At the HSE06 on r²SCAN geometries level, a Zn atom (bonded to 4 O; 3.09 Å from the defect) at an O vacancy holding one H (charge -1; as H on metal; the missing O was bonded to 2 Ga and 1 Zn; nearest metals Ga at 1.8 Å, Ga at 1.9 Å, Zn at 2.4 Å, Zn at 3.1 Å and Zn at 3.3 Å) in low-density amorphous InGaZnO4 (5.24 g/cm³) (remark: such values missed their lab check; a learned potential made the glass; metals trap two of the electrons, and in HSE06 such forms are almost never as stable as charge +1) shows a quadrupole coupling C_Q of ⁶⁷Zn of 28.4 MHz.